DFT results

Compound; System; Method; Remark; Thermochemical threshold energy at 0 K [eV]
gas-phase dissociative electron attachment e⁻ + GaCl2(NEtMe) → GaCl(NEtMe)⁻ + Cl; -; PBE0-D3(BJ)//ωB97X-D3(BJ); not checked against measurements; 2.02
gas-phase dissociative electron attachment e⁻ + MoO2(Me-amd)2 → MoO2(Me-amd)⁻ + Me-amd; Me-amd: N,N'-dimethylacetamidinato; ωB97M-V//ωB97X-D3(BJ); not checked against measurements; 1.64
electron-impact dissociative attachment of WH2Cl2 gas forming WHCl2 and H⁻; -; B2GP-PLYP-D3(BJ)//ωB97X-D3(BJ); not checked against measurements; 2.37
electron-induced heterolytic cleavage CrOBr → CrBr⁺ + O⁻ in the gas phase; -; r²SCAN-D4//ωB97X-D3(BJ); "not checked against measurements; an electronic state is unsure"; 11.96
gas-phase dissociative ionization e⁻ + Mo(EtCp) → Mo⁺ + EtCp + 2 e⁻; -; PBE0-D3(BJ)//ωB97X-D3(BJ); not checked against measurements; 9.30
the gas-phase dissociative ionization e⁻ + Mo(C4H6)(CO)2 → Mo(C4H6)(CO)⁺ + CO + 2 e⁻; ligand: butadiene; PBE0-D3(BJ)//ωB97X-D3(BJ); "not checked against measurements; a ground state's spin is unsure"; 8.66
gas-phase ion-pair formation e⁻ + Si(OH)(OtBu) → Si(OH)⁺ + OtBu⁻ + e⁻; -; B2GP-PLYP-D3(BJ)//ωB97X-D3(BJ); not checked against measurements; 9.65
dissociative ionization of gaseous BiF by electron impact to give Bi + F⁺ + 2 e⁻; -; ωB97M-V//ωB97X-D3(BJ); not checked against measurements; 21.39
gas-phase dissociative ionization e⁻ + tBuOH → OtBu⁺ (rearranged) + H + 2 e⁻; parent molecule: tert-butanol; PBE0-D3(BJ)//ωB97X-D3(BJ); -; 10.20
the gas-phase ion-pair formation e⁻ + C2H5Cl → CH2ClCH2⁺ (rearranged) + H⁻ + e⁻; parent molecule: chloroethane; ωB97M-V//ωB97X-D3(BJ); not checked against measurements; 11.09
the gas-phase dissociative ionization e⁻ + CHF2CF2CHF2 → CHF2CF2CF2⁺ + H + 2 e⁻; parent molecule: 1,1,2,2,3,3-hexafluoropropane; B2GP-PLYP-D3(BJ)//ωB97X-D3(BJ); this method's mean absolute error is over its lab check's limit; 13.18
gas-phase dissociative electron attachment e⁻ + NbMe4 → NbMe3⁻ + CH3; -; B2GP-PLYP-D3(BJ)//ωB97X-D3(BJ); not checked against measurements; 2.22
the gas-phase dissociative ionization e⁻ + AlCl(OH)2 → AlCl(OH) + OH⁺ + 2 e⁻; -; CCSD(T)//ωB97X-D3(BJ); not checked against measurements; 18.45
gas-phase dissociative electron attachment e⁻ + AlH3(NMe3) → AlH2(NMe3) + H⁻; -; PBE0-D3(BJ)//ωB97X-D3(BJ); not checked against measurements; 2.96
gas-phase dissociative electron attachment e⁻ + MePO3H2 → CH3P(O)OH⁻ + OH; parent molecule: methylphosphonic acid; r²SCAN-D4//ωB97X-D3(BJ); not checked against measurements; 3.27
dissociative electron attachment to gas-phase Rh(CO)(N2) producing Rh(CO)⁻ and N2; -; ωB97M-V//ωB97X-D3(BJ); "not checked against measurements; unsure, as CCSD(T) disagrees"; -0.14
gas-phase dissociative ionization e⁻ + SiHMeCl2 → SiMeCl2 + H⁺ + 2 e⁻; -; CCSD(T)//ωB97X-D3(BJ); not checked against measurements; 17.55
dissociative electron attachment to gas-phase SiBr2I2 yielding SiBrI2⁻ + Br; -; PBE0-D3(BJ)//ωB97X-D3(BJ); not checked against measurements; 0.48
the gas-phase dissociative electron attachment e⁻ + SiHCl2I → SiHClI⁻ + Cl; -; B2GP-PLYP-D3(BJ)//ωB97X-D3(BJ); not checked against measurements; 2.02
the gas-phase dissociative electron attachment e⁻ + AlCl2(NC4H8) → AlCl(NC4H8) + Cl⁻; ligand: pyrrolidino; ωB97M-V//ωB97X-D3(BJ); not checked against measurements; 1.62
the gas-phase dissociative electron attachment e⁻ + TiCl2Br → TiClBr⁻ + Cl; -; B2GP-PLYP-D3(BJ)//ωB97X-D3(BJ); "not checked against measurements; a ground state's spin is unsure"; 3.18
gas-phase reaction e + RhH(CO) → CO⁺ + RhH + 2e; -; CCSD(T)//ωB97X-D3(BJ); "not checked against measurements; some of this molecule's thresholds have a large triples correction"; 16.14
gas-phase dissociative electron attachment e⁻ + SiMe2Cl2 → SiMe2Cl⁻ + Cl; -; ωB97M-V//ωB97X-D3(BJ); not checked against measurements; 3.43
gas-phase reaction e + GeH2(GeH3) → GeH3⁺ + GeH2 + 2e; -; CCSD(T)//ωB97X-D3(BJ); not checked against measurements; 9.88